1. slab model of the monoclinic ZrO₂ (111) surface (P21/c, free-standing, 6 cation layers), bare, doped with 1 La for Zr and 1 interstitial H per 49 Å² cell, dopants in the outermost cation layer: one-shot HSE06 on r2SCAN+rVV10 orbitals and geometries (remark: the same calculation in r2SCAN+rVV10 missed its lab check) relative energy of La at this site vs. the film center (negative if more stable here) -2.671 eV per La
2. a free-standing (111) film of 6 cation layers cut from polar orthorhombic (Pca21) Hf0.5Zr0.5O2, polar axis c, Hf and Zr in alternate planes, with 1 × (OH⁻ added on the positive face and H⁺ added on the negative face), doped with 1 La for Hf and 1 interstitial H per 45 Å² cell, dopants in the outermost cation layer at the polarization's positive face: one-shot HSE06 on r2SCAN+rVV10 orbitals and geometries (remark: the same calculation in r2SCAN+rVV10 missed its lab check) relative energy of La at this site vs. the film center (negative if more stable here) -2.700 eV per La